cubic TiC (titanium carbide) (space group Fm-3m, cubic), migration of the helium interstitial, in its equilibrium configuration He kicks out a host C atom and occupies its site | r2SCAN + harmonic transition-state theory (remark: not checked against measurements; most of the impurity would be trapped at vacancies, so a measured diffusivity would be lower; reaching this path from the most stable site may cost more) | log₁₀[D(100 °C)/(m² s⁻¹)]: -23.2 | log₁₀[D(400 °C)/(m² s⁻¹)]: -16.4 | log₁₀[D(800 °C)/(m² s⁻¹)]: -13.3 | apparent activation energy of the diffusion coefficient at 400 °C: 1.12 eV | log₁₀ of the diffusivity prefactor in m²/s at 400 °C: -8.0
TiSi2 (space group Cmcm), B migration by the interstitial mechanism, on the way B takes a site of Si and pushes that atom out, in the fastest direction, along [001] | r2SCAN + harmonic transition-state theory (remark: not checked against measurements; one hop wasn't confirmed by a DFT saddle, so a barrier may be higher; most of the impurity would be trapped at vacancies, so a measured diffusivity would be lower; reaching this path from the most stable site may cost more) | log₁₀[D(100 °C)/(m² s⁻¹)]: -24.6 | log₁₀[D(400 °C)/(m² s⁻¹)]: -16.4 | log₁₀[D(800 °C)/(m² s⁻¹)]: -12.5 | apparent activation energy of the diffusion coefficient at 400 °C: 1.38 eV | log₁₀ of the diffusivity prefactor in m²/s at 400 °C: -6.0
trigonal Nb2N (diniobium nitride) (space group P-31m, trigonal), migration of the chlorine interstitial, kick-out configuration with Cl in place of N at the energy minimum, transport in the fastest direction, lying within the (001) plane | RPBE + harmonic transition-state theory on rescaled r2SCAN geometries and vibrations (remark: not checked against measurements; the lowest interstitial has a host atom off its site, which may take a high barrier to reach; in the undisturbed crystal it would dissolve less, bind to vacancies more strongly and perhaps move faster; the small cell strains the saddle, raising its energy; most of the impurity would be trapped at vacancies, so a measured diffusivity would be lower; reaching this path from the most stable site may cost more) | log₁₀[D(100 °C)/(m² s⁻¹)]: -20.6 | log₁₀[D(400 °C)/(m² s⁻¹)]: -14.7 | log₁₀[D(800 °C)/(m² s⁻¹)]: -11.9 | apparent activation energy of the diffusion coefficient at 400 °C: 0.98 eV | log₁₀ of the diffusivity prefactor in m²/s at 400 °C: -7.3
excess fluorine atom in a-Ru37Ta37N26, over-barrier hopping only, averaged over simulation cells | PBEsol + harmonic transition-state theory on rescaled r2SCAN geometries and vibrations (remark: not checked against measurements; mostly host atoms move at a saddle, so the prefactor is poor; a most stable site has a host atom moved to another place, and a lower one may have been missed; for H in metallic glasses such barriers are mostly above the measured ones; a learned potential made the glass; may be off by several orders of magnitude) | common logarithm of the diffusion coefficient D (m² s⁻¹) at 25 °C: -53.9 | common logarithm of the diffusion coefficient D (m² s⁻¹) at 100 °C: -44.4 | common logarithm of the diffusion coefficient D (m² s⁻¹) at 400 °C: -27.6
trigonal Ta2N (ditantalum nitride) (space group P-31m, trigonal), migration of the bromine interstitial, [001] direction, where diffusivity is lowest | RPBE + harmonic transition-state theory on rescaled r2SCAN geometries and vibrations (remark: not checked against measurements; the lowest interstitial has a host atom off its site, which may take a high barrier to reach; in the undisturbed crystal it would dissolve less, bind to vacancies more strongly and perhaps move faster; the small cell strains the interstitial, raising its energy; the small cell strains the saddle, raising its energy; most of the impurity would be trapped at vacancies, so a measured diffusivity would be lower; reaching this path from the most stable site may cost more) | log₁₀[D(100 °C)/(m² s⁻¹)]: -34.5 | log₁₀[D(400 °C)/(m² s⁻¹)]: -22.3 | log₁₀[D(800 °C)/(m² s⁻¹)]: -16.6 | apparent activation energy of the diffusion coefficient at 400 °C: 2.04 eV | log₁₀ of the diffusivity prefactor in m²/s at 400 °C: -7.0
NbC (space group Fm-3m), N migration by the interstitial mechanism | r2SCAN+rVV10 + harmonic transition-state theory on rescaled r2SCAN geometries and vibrations (remark: not checked against measurements; the barrier differs much at the rougher settings that chose the path; most of the impurity would be trapped at vacancies, so a measured diffusivity would be lower) | log₁₀[D(100 °C)/(m² s⁻¹)]: -21.0 | log₁₀[D(400 °C)/(m² s⁻¹)]: -15.0 | log₁₀[D(800 °C)/(m² s⁻¹)]: -12.3 | apparent activation energy of the diffusion coefficient at 400 °C: 0.99 eV | log₁₀ of the diffusivity prefactor in m²/s at 400 °C: -7.7
TaSi2 (space group P6222), H migration by the interstitial mechanism, no tunneling, in the fastest direction, along [001] | r2SCAN+rVV10 + harmonic transition-state theory on rescaled r2SCAN geometries and vibrations (remark: not checked against measurements) | log₁₀[D(100 °C)/(m² s⁻¹)]: -12.6 | log₁₀[D(400 °C)/(m² s⁻¹)]: -9.6 | log₁₀[D(800 °C)/(m² s⁻¹)]: -8.1 | apparent activation energy of the diffusion coefficient at 400 °C: 0.53 eV | log₁₀ of the diffusivity prefactor in m²/s at 400 °C: -5.6
RhSi (space group Pnma), I migration by the interstitial mechanism, at rest I takes a site of Si and pushes that atom out, in the fastest direction, along [010] | PBEsol + harmonic transition-state theory on rescaled r2SCAN geometries and vibrations (remark: not checked against measurements; the lowest interstitial has a host atom off its site, which may take a high barrier to reach; the small cell strains the interstitial, raising its energy; the small cell strains the saddle, raising its energy; one saddle of the network is mostly a move of host atoms, with an assumed prefactor; a lower path may have been missed; most of the impurity would be trapped at vacancies, so a measured diffusivity would be lower) | log₁₀[D(100 °C)/(m² s⁻¹)]: -42.6 | log₁₀[D(400 °C)/(m² s⁻¹)]: -26.7 | log₁₀[D(800 °C)/(m² s⁻¹)]: -19.2 | apparent activation energy of the diffusion coefficient at 400 °C: 2.66 eV | log₁₀ of the diffusivity prefactor in m²/s at 400 °C: -6.7
hexagonal MoP (molybdenum phosphide) (space group P-6m2, hexagonal), migration of the boron interstitial, slowest axis, ∥ (001) plane | r2SCAN+rVV10 + harmonic transition-state theory on rescaled r2SCAN geometries and vibrations (remark: not checked against measurements; most of the impurity would be trapped at vacancies, so a measured diffusivity would be lower) | log₁₀[D(100 °C)/(m² s⁻¹)]: -29.9 | log₁₀[D(400 °C)/(m² s⁻¹)]: -19.5 | log₁₀[D(800 °C)/(m² s⁻¹)]: -14.7 | apparent activation energy of the diffusion coefficient at 400 °C: 1.72 eV | log₁₀ of the diffusivity prefactor in m²/s at 400 °C: -6.6
Ni2Si (space group Pnma), He migration by the interstitial mechanism, in the fastest direction, along [010] | RPBE + harmonic transition-state theory on rescaled r2SCAN geometries and vibrations (remark: not checked against measurements; an unconverged hop may be higher; most of the impurity would be trapped at vacancies, so a measured diffusivity would be lower) | log₁₀[D(100 °C)/(m² s⁻¹)]: -10.8 | log₁₀[D(400 °C)/(m² s⁻¹)]: -8.6 | log₁₀[D(800 °C)/(m² s⁻¹)]: -7.6 | apparent activation energy of the diffusion coefficient at 400 °C: 0.37 eV | log₁₀ of the diffusivity prefactor in m²/s at 400 °C: -5.8
an extra O atom in amorphous Ti38B25N37, mean over cells, no tunneling | r2SCAN + harmonic transition-state theory (remark: not checked against measurements; a cell of the glass isn't fully settled; the settled glass's own saddles weren't calculated, which makes the barrier unsure; mostly host atoms move at a saddle, so the prefactor is poor; a most stable site has a host atom moved to another place, and a lower one may have been missed; a site's energy may be too low, if the glass itself settled; for H in metallic glasses such barriers are mostly above the measured ones; a learned potential made the glass; may be off by several orders of magnitude) | common logarithm of the diffusion coefficient D (m² s⁻¹) at 25 °C: -63.7 | common logarithm of the diffusion coefficient D (m² s⁻¹) at 100 °C: -52.3 | common logarithm of the diffusion coefficient D (m² s⁻¹) at 400 °C: -32.0
tetragonal Ti2N (dititanium nitride) (space group P4_2/mnm, tetragonal), migration of the sulfur interstitial, ground state S_N with the N atom pushed out, slow direction lying in (001) | PBEsol + harmonic transition-state theory on rescaled r2SCAN geometries and vibrations (remark: not checked against measurements; the lowest interstitial has a host atom off its site, which may take a high barrier to reach; in the undisturbed crystal it would dissolve less, bind to vacancies more strongly and perhaps move faster; one saddle of the network is mostly a move of host atoms, with an assumed prefactor; reaching this path from the most stable site may cost more) | log₁₀[D(100 °C)/(m² s⁻¹)]: -45.8 | log₁₀[D(400 °C)/(m² s⁻¹)]: -28.4 | log₁₀[D(800 °C)/(m² s⁻¹)]: -20.4 | apparent activation energy of the diffusion coefficient at 400 °C: 2.88 eV | log₁₀ of the diffusivity prefactor in m²/s at 400 °C: -6.9